Calculated properties

According to DFT-r2SCAN, LiBaBS3 (P2_1/c, No. 14) has an elastic constant (C11) of 50.3 GPa, an elastic constant (C12) of 25.0 GPa, an elastic constant (C13) of 23.3 GPa, an elastic constant (C22) of 69.5 GPa, an elastic constant (C23) of 30.3 GPa and an elastic constant (C33) of 68.6 GPa.

According to r2SCAN+rVV10, La6GeAs2Se3 (C2/m, No. 12) has an elastic constant (C44) of 71.3 GPa, an elastic constant (C55) of 33.9 GPa, an elastic constant (C66) of 29.8 GPa, an elastic constant (C15) of 20.2 GPa, an elastic constant (C25) of -9.9 GPa and an elastic constant (C35) of -7.2 GPa.

At the DFT-r2SCAN level, BiRhTe (Pmn2_1, No. 31) shows an elastic constant (C11) of 149 GPa, an elastic constant (C12) of 82.8 GPa, an elastic constant (C13) of 54.9 GPa, an elastic constant (C22) of 143 GPa, an elastic constant (C23) of 64.4 GPa and an elastic constant (C33) of 198 GPa.

At the DFT-r2SCAN level, Sr8RhAgAu2 (P2/m, No. 10) shows an elastic constant (C11) of 34.9 GPa, an elastic constant (C12) of 14.5 GPa, an elastic constant (C13) of 16.6 GPa, an elastic constant (C22) of 30.0 GPa, an elastic constant (C23) of 18.4 GPa and an elastic constant (C33) of 33.1 GPa.